| formula | symmetry | system | method | remark | result |
|---|---|---|---|---|---|
| Pt₃Sn₂SeS₉ | Cm, monoclinic | - | MACE-MPA-0+D3(BJ) (machine-learned potential) | without LO-TO splitting | top zone-centre optical mode 339 cm^-1 |
| tetragonal CsO₂ | I4/mmm, tetragonal | neutral interstitial N atom, 24-atom host supercell | r2SCAN | - | largest atomic shift in the host crystal 1.442 Å |
| Hf₆AlAs₂ | P-62m, hexagonal | - | HSE06 | - | theoretical band gap E_g 0.00 eV |
| Ir2PdNi | R-3m | (11-20) surface, 8.1 Å film | r2SCAN | - | ⟨d_NN⟩ 2.541 Å; slab thickness between the outermost nuclei 6.953 Å; minimum nearest-neighbour distance 2.468 Å |
| Ru₂AuAl₃ | P4/mmm, tetragonal | - | SevenNet-0 (machine-learned potential) | without LO-TO splitting | top zone-centre optical mode 349 cm^-1 |
| ZrFe₁₀Si₂ | C2/m, monoclinic | neutral Fe on the Si site, 26-atom host supercell | PBEsol | doubtful: it relaxed to a cell whose proportions differ from the given one's by over 8% | electronic DOS in a window of about ±0.4 eV centered on the Fermi energy 1.074 states/eV per atom; electron spin polarization in an energy window around E_F -3.26 %; net spin magnetic moment per cell 36.5 Bohr magnetons; largest single-site spin moment (m_max) 2.152 Bohr magnetons |
| Al7As6Sb | R3m | neutral H interstitial, 42-atom cell, from the pure elements | r²SCAN+D3(BJ) | doubtful: it includes the strain energy of another functional's geometry | defect formation enthalpy ΔH_f 1.56 eV |
| YbAu2 | I4/mmm | (110) surface, 7.8 Å film | r²SCAN+D4 | doubtful: it includes the strain energy of another functional's geometry | surface energy per unit area 0.87 J m-2 |
| TiV2Mn | Immm | (100) surface, 8.8 Å film | WC | - | electronic DOS in a window of about ±0.2 eV centered on the Fermi energy 1.055 states/eV per atom; electron spin polarization in an energy window around E_F 21.51 %; largest single-site spin moment (m_max) 2.741 Bohr magnetons |
| MgCd₅HgTe₇ | P1, triclinic | Bi substituting for Te (site 5 of 7), 1/14 substitution | LDA | doubtful: it includes the strain energy of another functional's geometry | energy of substitution 1.75 eV |
| Co2Pd2Ni3 | R3m | (11-20) surface, 5.1 Å film | PBEsol | - | electron spin polarization in an energy window around E_F -74.30 %; largest single-site spin moment (m_max) 2.024 Bohr magnetons |
| MnCoPtGa | - | film, in (110) orientation,, ca. 8 Å thick, outermost cobalt exchanged for iridium | HSE06 | - | electronic DOS in a window of about ±0.2 eV centered on the Fermi energy 0.297 states/eV per atom; electron spin polarization in an energy window around E_F -5.33 %; largest single-site spin moment (m_max) 4.310 Bohr magnetons |
| Pd₆Ag₇Hg | C2, monoclinic | - | WC | doubtful: it includes the strain energy of another functional's geometry | formation energy from the elements -0.09 eV/atom |
| In₄GaAs₃Sb₂(010) surface | Cm, monoclinic | d_slab = 4.4 Å | SOGGA | - | EA 3.65 eV |
| Hf3Ti3GeSi2 | P31m | - | PBEsol | - | electronic DOS in a window of about ±0.4 eV centered on the Fermi energy 0.671 states/eV per atom |
| Ga3Al2P3Sb2 | R3m | (11-20) surface, 8.1 Å film | r²SCAN+SOC | - | VBM depth below vacuum 5.19 eV |
| TaIrSi | Pnma, orthorhombic | Pb substituting for Ta, 1/8 substitution | optB88-vdW | - | electronic DOS in a window of about ±0.4 eV centered on the Fermi energy 0.413 states/eV per atom |
| B2 VRu | Pm-3m, cubic | Ca substituting for vanadium, Ca doping level: 25% | PBEsol | - | electronic DOS in a window of about ±0.4 eV centered on the Fermi energy 0.988 states/eV per atom |
| MnFe4Ni | Amm2 | - | HSE06 | - | electronic DOS in a window of about ±0.2 eV centered on the Fermi energy 0.300 states/eV per atom; electron spin polarization in an energy window around E_F -25.27 %; largest single-site spin moment (m_max) 3.586 Bohr magnetons |
| Nb₂CuZn₃ | P6₃/mmc, hexagonal | Li substituting for Zn, 1/18 substitution | HSE06 | - | energy of substitution 1.02 eV |
| TaWMoP₃ | R3, rhombohedral | Cr substituting for W, 1/4 substitution | PBEsol | - | energy of substitution 0.16 eV |
| MnFe₂PdNi₂ | P4mm, tetragonal | - | MACE-MPA-0 (machine-learned potential) | - | formation energy from the elements -0.03 eV/atom |
| Ti₃Ir₂CoIn₂Al | Amm2, orthorhombic | - | PBEsol | - | total magnetic moment per atom 0.03 μB/atom |
| InGaNAs(11-20) surface | R3m, rhombohedral | d_slab = 7.4 Å | HSE06 | - | theoretical direct band gap 0.887 eV |